Compound	Symmetry	System	Functional	Remark	Result
interstitial H in a non-crystalline In-Sn-Zn mixed oxide (In:Sn:Zn = 1:1:1 by moles of metal)	-	O–(2 In, 2 Sn) sites, mean value	r2SCAN	a learned potential made the glass; not checked against measurements	E − ⟨E⟩ over O sites at q = +1 0.42 eV
(0001)-oriented SiO₂ in the α-quartz phase with an uncovered, siloxane-bridged surface	-	reaction GaMe3 → GaMe2* + Me* (dissociative adsorption), 1.44 nm² supercell	r2SCAN+rVV10	so low a frequency is only rough	lower limit on ν_i of the TS imaginary mode 167 cm^-1
amorphous In-Ga-Zn-O (In:Ga:Zn = 2:1:2)	-	O atom (neighbours Ga at 1.90 Å (which has 4 O), Zn at 2.07 Å (5 O), In at 2.08 Å (4 O), Zn at 2.08 Å (3 O); 2.57 Å from the defect) at interstitial H (charge -1; as H on metal; nearest metals Zn at 1.6 Å, In at 2.1 Å, In at 2.6 Å, In at 3.0 Å and In at 3.4 Å)	LAK on r2SCAN geometries	such values missed their lab check; a learned potential made the glass; usually not the lowest form at this charge	¹⁷O NMR quadrupolar coupling parameter C_Q 2.39 MHz; electric field gradient asymmetry parameter 0.76
alpha-Al₂O₃	R3̄c, no. 167	point defect Mo_Al, total spin moment of 1 μB in the -2 charge state and 0 μB in the -3 charge state	r2SCAN	one charge would lose its carrier to a band; such values missed their lab check	lattice relaxation energy in charge state -2, starting from the relaxed structure of charge state -3 1.08 eV; Huang–Rhys factor for lattice relaxation after the charge-state change -3 → -2, evaluated in charge state -2 14; effective vibrational energy ħΩ of the charge -2 state along the -2/-3 configuration coordinate 69 meV; lattice relaxation energy in charge state -3, starting from the relaxed structure of charge state -2 1.04 eV; Huang–Rhys factor for lattice relaxation after the charge-state change -2 → -3, evaluated in charge state -3 13; effective vibrational energy ħΩ of the charge -3 state along the -2/-3 configuration coordinate 67 meV
Ti at the Σ19 (331)[1-10] symmetric tilt grain boundary in fcc Cu	-	substituting for Cu, 3.59 solute atoms per nm²	r2SCAN + Landauer transport	this method missed its lab check on pure metals' clean boundaries; may not be converged	additional specific resistance due to the solute 0.279 fΩ m²; AR 0.533 fΩ m²; mean electron reflectance 38.2 %; area-normalized Landauer conductance 0.7155 ×10¹⁵ S/m²
monoclinic HfO2	P21/c	S on O's site next to interstitial H, on the O site with 3 Hf neighbours at a mean 2.08 Å, net spin 0 μB at charge +1 and 1 μB at charge 0	HISS	one charge is never the lowest (negative U); from an extrapolated curve; such barriers missed their lab check, and real ones can be far lower	classical thermal barrier for electron capture from the 1D configuration-coordinate model, starting charge state +1 0.05 eV; E_b (Marcus), electron capture, q = +1 0.07 eV
4H-SiC (P63mc) with Tl on 1.56% of the Si sites (7.6×10²⁰ cm⁻³)	-	periodic array of neutral dopants, site beside 4 C (hexagonal), at the undoped r2SCAN lattice, site symmetry 3m, no spin-orbit coupling	HSE06 on r2SCAN geometries	not checked against measurements	calculated host bandgap before doping 3.136 eV
clean (111) surface of rhodium	-	C atom (bonded to 3 H and Si) of intact adsorbed SiMeCl3, θ = 1.01 nm⁻²	r2SCAN+rVV10	at best metastable, as a reacted form is lower	d_min(C–H) 1.09 Å; largest bonded C–H distance 1.10 Å; length of the C–Si bond 1.83 Å; perpendicular height above the outermost heavy atom of the adsorbate-free substrate 3.5 Å
amorphous InGaZnO4 with 6.9 OH per nm²	-	band of the symmetric Al-C stretch of CH3 bonded to Al (mixed with the rock of CH3 bonded to Al; one mode per cell) at the reacting site before the step O-H* + O-AlMe2* → (O)2AlMe* + CH4 (earlier: AlMe3 monomer binds at O-H and loses Me as CH4), 1.2 nm² cell	r2SCAN+rVV10	one small patch, and a learned potential made the glass	mean length of the bonds involved in the stretch 1.966 Å
dissociation of adsorbed Si₃H₈ into adsorbed SiH₃SiH₂SiH₂ and H on the Si-terminated C54-TiSi₂(111) surface precovered with 4.4 CH₃CH(CH₃)O/nm²	-	surface cell area 1.36 nm²	optB88-vdW//rev-vdW-DF2	the same calculation in rev-vdW-DF2 missed its lab check on clean surfaces' barriers; the surface itself rearranges; the layer rearranges into a lower form than its reference; an adsorbed state may be short-lived; it may split as it lands; the layer has a lower arrangement that the search missed; the saddle has no imaginary mode on a rigid slab; counts from the reactant's rearranged layer; the top may be too high, as its layer is in a higher form than the reactant's; the search may have missed a lower arrangement of the layer; the barrier may be too low, as DFT didn't follow the whole path	activation energy from the adsorbed reactant 2.27 eV
wurtzite GaN	P6₃mc, no. 186	In_Ga–V_Ga, charge -2, spin 1/2, about Cs symmetry, nucleus: Ga with 4 N at 1.85 to 1.99 Å, 3.84 Å from the atom with the most spin, mean of 2 alike	HSE06	the isotropic part lacks core polarization	Fermi contact term for ⁶⁹Ga -6.34 MHz; ⁶⁹Ga anisotropic hyperfine parameter b (A∥ = a + 2b) 0.29 MHz
NiSi₂	Fm3̄m, no. 225	Cu randomly substituted for Si, Si-site fraction 4%, overall site fraction 2.9/100, no phonons, direction-averaged	PBEsol + Kubo-Greenwood	the extrapolation to zero broadening is over 20% unsure	residual electrical resistivity 14.9 μΩ-cm; specific residual resistivity of the defects ρ_0/c 5.1 μΩ cm per % of sites
Cu(hfac)(cod)* → Cu(cyclo[CCH₂CH₂CHCHCH₂CH₂CH])(hfac)* + H* on the Al-terminated θ-CuAl₂(001) surface with 1.6 CH₃CH(CH₂)CH₃ nm⁻² preadsorbed	-	1.83 nm² cell, cod: 1,5-cyclooctadiene, hfac: hexafluoroacetylacetonate	rev-vdW-DF2	this method missed its lab check on clean surfaces' barriers; the layer has a lower arrangement that the search missed; the barrier may be too high, as the path starts above the reactants' lowest state; the barrier may be too low, as DFT didn't follow the whole path; the clean surface was searched harder than the layer; the clean surface's value is doubtful; it binds differently on the clean surface	change in transition-state energy from the clean surface, with both energies relative to the gas -0.72 eV
Th transport along the Σ5 (001) twist grain boundary in fcc Ir	-	-	RPBE	the same calculation in r2SCAN missed its lab check	segregation energy from the energetically most favorable site in bulk iridium (negative if exothermic) -3.25 eV
dissociation of adsorbed HCOOH to adsorbed HCO and OH on the Mo(110) surface with C₆H₆ preadsorbed at a coverage of 1.7 nm⁻²	-	surface cell area 1.75 nm²	rev-vdW-DF2	this method missed its lab check on clean surfaces' barriers; any barrier to entering the layer is left out	E_a,app (from the gas-phase reactant) -1.53 eV
Si₀.₅Ge₀.₅(100)-2×1 with one Cl saturating the dangling bond of each dimer atom	-	etch step (*Si)SiCl3 → *SiCl + SiCl2(g) (SiCl2 leaving; once the site has reacted with 2 Cl2), at the Si that loses its 2.06 Å and 2.46 Å bonds, starting from Cl at 2.05, 2.05, 2.06 Å and Si at 2.46 Å, 1.22 nm² surface cell	HSE06-D3(BJ)//r2SCAN+rVV10 with a ωB97M-V cluster correction	r2SCAN+rVV10 missed its lab check on desorption; includes the strain of a crowded layer; may include the relief of strain in an etched pit; one random arrangement of the alloy	energy of reaction to form the isolated products 0.90 eV; desorption energy E_des of the volatile product 0.35 eV